Task: estimate the r2SCAN+rVV10 result for a (100)-oriented orthorhombic Cs2HfO3 surface (Cmcm).
Answer: surface energy per unit area 0.46 J m⁻²

Q: What does r²SCAN give for a (101)-oriented monoclinic BaPd2SnSb surface (P21/m)?
A: The surface energy per unit area is 0.80 J m⁻².

Task: estimate the RPBE result for a (110)-oriented cubic Lu2Ni21B6 surface (Fm-3m) (non-spin-polarized).
Answer: surface energy per unit area 1.98 J m⁻²

Q: What does r²SCAN give for a (100)-oriented monoclinic RbCdGe surface (P21/c)?
A: The surface energy per unit area is 0.19 J m⁻².

Task: estimate the r²SCAN result for the (111) surface of Pt6AlSn (P4/mmm) (remark: perhaps lowered by a distortion).
Answer: surface energy per unit area 1.75 J m⁻²

Q: What does r²SCAN give for a (01-18)-oriented rhombohedral MnNi4Zn3 surface (R-3m)?
A: The surface energy per unit area is 1.79 J m⁻².

Q: What does r²SCAN give for a (100)-oriented cubic LuB12 surface (Fm-3m)?
A: The surface energy per unit area is 2.71 J m⁻².

Q: What does r²SCAN give for the (101) surface of SrCu9Si2 (I41/amd)?
A: The surface energy per unit area is 1.34 J m⁻².